{"compound": "Fe2O3(01-12) deposited on cubic HfO2(110)", "method": "r2SCAN+rVV10 with HSE06 band edges", "VBM of Fe2O3 relative to HfO2 [eV]": 0.557, "CBM of Fe2O3 relative to HfO2 [eV]": -1.43}
{"compound": "film of In(101) on rock salt-structured NaCl(110)", "method": "r2SCAN+rVV10", "interfacial separation [Å]": 3.17}
{"compound": "NdRhO3(001) deposited on SnO2(100)", "method": "r2SCAN+rVV10 with HSE06 band edges", "remark": "4f levels left out", "VBM of NdRhO3 relative to SnO2 [eV]": 1.46, "CBM of NdRhO3 relative to SnO2 [eV]": 0.874}
{"compound": "Sn(110) on top of Y5Ge3(10-10)", "method": "r2SCAN+rVV10", "work of separation [J/m^2]": 2.27, "shortest nearest-neighbour distance across the interface [Å]": 2.75, "work function of Sn minus that of Y5Ge3 [eV]": 1.54}
{"compound": "In0.0625Al0.25Ga0.6875N–Al0.1875Ga0.8125N heterointerface on GaN(0001)", "method": "HSE06 with spin–orbit coupling", "CBM of Al0.1875Ga0.8125N relative to In0.0625Al0.25Ga0.6875N [eV]": 0.0988, "computed energy gap of In0.0625Al0.25Ga0.6875N [eV]": 3.47, "computed energy gap of Al0.1875Ga0.8125N [eV]": 3.57}
{"compound": "Pmn21 Ag3AsS4(010) on I-42d CuGaSe2(101)", "method": "r2SCAN+rVV10", "work of separation [J/m^2]": 0.393, "shortest nearest-neighbour distance across the interface [Å]": 2.14, "interface dipole Δ [eV]": 0.0806}
{"compound": "Pm-3m YZn(100) on Pc Ag2ZnSiO4(010)", "method": "r2SCAN+rVV10", "remark": "this method failed a lab check: work of separation", "work of separation [J/m^2]": 3.89}
{"compound": "P4/nmm NdOCl(001) on P63/mmc MoSe2(0001), fit 2", "method": "r2SCAN+rVV10", "work of separation [J/m^2]": 0.251, "shortest nearest-neighbour distance across the interface [Å]": 3.51, "interface dipole Δ [eV]": 0.0766}
{"compound": "H1 In1 O4 Se1", "space_group": "P-1, triclinic", "method": "HSE", "computed band gap E_g [eV]": 5.25}
{"compound": "ZrSiS(001) on top of InGaN2(100) [wurtzite (11-20)]", "method": "r2SCAN+rVV10", "remark": "this method failed a lab check: work of separation", "work of separation [J/m^2]": 0.506}
{"compound": "Y3InO6", "space_group": "R-3", "method": "r²SCAN", "bulk modulus B_0 [GPa]": 153}
{"compound": "Ag2O(110) deposited on CuGaSe2(110)", "method": "r2SCAN+rVV10 with HSE06 band edges", "VBM of Ag2O relative to CuGaSe2 [eV]": -0.187, "CBM of Ag2O relative to CuGaSe2 [eV]": -0.520}